{"compound": "Si: the Si(001) surface with 3 O and 3 H added, structure ca87d4", "method": "PBEsol", "energy change from the start [eV]": -3.06}
{"compound": "HfO2: monoclinic HfO2 with 1 Mg and 1 O added, in charge state +2, structure 644dd8", "method": "r2SCAN meta-GGA", "energy change from the start [eV]": -0.37}
{"compound": "AlN: AlN with 2 Ge added, and 2 Al and 1 N removed, in charge state +1, structure dce420", "method": "r2SCAN meta-GGA", "energy change from the start [eV]": -1.22}
{"compound": "CdTe: CdTe with 1 In and 1 P added, and 1 Cd and 2 Te removed, in charge state −2, structure c196c7", "method": "PBEsol", "energy change from the start [eV]": -0.34}
{"compound": "In2O3: In2O3 with 3 O and 1 H added, in charge state −1, structure 84f09c", "method": "PBEsol", "energy change from the start [eV]": -0.44}
{"compound": "Al2O3: the α-Al2O3(0001) surface with 1 Cl, 1 F and 2 H added, and 1 O removed, structure 382138", "method": "PBEsol", "energy change from the start [eV]": -0.14}
{"compound": "SiO2: α-quartz with 2 H added, in charge state +2, structure f88572", "method": "PBEsol", "energy change from the start [eV]": -0.02}
{"compound": "GaN: GaN with 1 C, 1 Ga and 1 O added, and 2 N removed, in charge state +1, structure 9a63ea", "method": "PBEsol", "energy change from the start [eV]": -0.66}
{"compound": "SiC: 4H-SiC with 2 C, 1 F and 1 N added, in charge state +1, structure ced241", "method": "PBEsol", "energy change from the start [eV]": 1.08}
{"compound": "Ru: the Ru(0001) surface with 3 N and 3 H added, and 1 Ru removed, structure 9bd6d5", "method": "PBEsol", "energy change from the start [eV]": -1.38}